* Au2Br3K (Cmcm): HSE06@PBE calculated band gap 3.49 eV